With HSE06, we obtain for interfacial Sb hopping in +4.2%-strained Si(111)/SiO₂ (model A, path Si⁰-Si¹⁺-O, entry 40: r(Si-Si) = 2.33 Å, θ(Si-O-Si) = 140°) (remark: the structure didn't stay intact) an energy difference for the hop (final minus initial) of 0.767 eV and a migration barrier height ΔE_m of 1.58 eV.
Calculations on carbon migration along the Si⁰–Si³⁺–O pathway in model A of the interface between (110) silicon and SiO₂ (entry 62, with Si–Si bond length 2.34 Å and Si–O–Si bond angle 150°) under an applied strain of -3.5% with PET-MAD (a learned potential) yield an energy difference for the hop (final minus initial) of 3.47 eV and a migration barrier height ΔE_m of 3.73 eV.
With PET-MAD (a learned potential), we obtain for O hopping along Si⁰-Si²⁺-O at a Si(001)/SiO2 interface, model A (entry 10: Si-Si 2.37 Å, Si-O-Si 138°) an energy difference for the hop (final minus initial) of 5.32 eV and a migration barrier height ΔE_m of 5.32 eV.
Calculations on the interfacial B jump along Si(III)-O-Si(III) in Si(110)/SiO₂ with a charge of +1 (structure E, across site 21, bridge angle 139°) with PET-MAD (a learned potential) yield an energy difference for the hop (final minus initial) of 0.124 eV and a migration barrier height ΔE_m of 1.60 eV.
Calculations on arsenic diffusion via the Si⁰–Si²⁺–O pathway at the -1.2% strained SiO₂/Si(001) interface (model B, entry 21, d(Si–Si) = 2.35 Å, ∠Si–O–Si = 142°) with HSE06 (CP2K, on relaxed structures) yield an energy difference for the hop (final minus initial) of 1.40 eV and a migration barrier height ΔE_m of 2.71 eV.
Calculations on the Si hop via Si(0)–Si(III)–O at the (110) Si/SiO₂ boundary (model D, entry no. 18: r_Si–Si = 2.36 Å, θ_Si–O–Si = 129°) with HSE06 (VASP, on relaxed structures, arrangements: 3) yield an energy difference for the hop (final minus initial) of 0.499 eV and a migration barrier height ΔE_m of 1.59 eV.
Calculations on O hopping along Si⁴⁺-CH2(for O)-Si⁴⁺ in amorphous SiO2 with an oxygen vacancy (across 40: Si-O-Si 150°) with PET-MAD (a learned potential) yield an energy difference for the hop (final minus initial) of 0.110 eV and a migration barrier height ΔE_m of 1.08 eV.
Calculations on the P diffusion step along Si³⁺-O-Si⁴⁺ linkage no. 5 (θ(Si-O-Si) = 132°) at the model C (110) Si/SiO₂ interface with r²SCAN (CP2K, relaxed) yield an energy difference for the hop (final minus initial) of 0.201 eV and a migration barrier height ΔE_m of 1.65 eV.
Calculations on S hopping along S(for O)-Si⁴⁺-S(for O) in amorphous SiO2, model A (around 144: Si-O-Si 174° and 131°) with PET-MAD (a learned potential) yield an energy difference for the hop (final minus initial) of -1.68 eV and a migration barrier height ΔE_m of 0.0097 eV.
Calculations on the carbon jump from O-site NH via Si⁴⁺ to O, around site 25 (Si-O-Si bond angles 148° and 114°) in model A of the Si(001)/SiO₂ interface with HSE06 (VASP, on relaxed structures) yield an energy difference for the hop (final minus initial) of 1.58 eV and a migration barrier height ΔE_m of 4.39 eV.
With PET-MAD (a learned potential, repeats: 2x2x1), we obtain for O hopping along Ge(for Si⁴⁺)-CH2(for O)-Si⁴⁺ in amorphous SiO2, model G (across 21: Si-O-Si 130°) an energy difference for the hop (final minus initial) of -0.980 eV and a migration barrier height ΔE_m of 2.03 eV.
With PET-MAD (a learned potential), we obtain for selenium diffusion via the O–Si⁴⁺–O path around site 21 (∠Si–O–Si = 150° and 141°) in model B of the -1.5%-strained Si(001)/SiO₂ interface an energy difference for the hop (final minus initial) of -0.854 eV and a migration barrier height ΔE_m of 0.358 eV.